Computed values

tetragonal K₂LiScCl₆ in I4/m, #87 / MS0 (remark: doubtful: it includes the strain energy of another functional's geometry) / E_form -2.21 eV per atom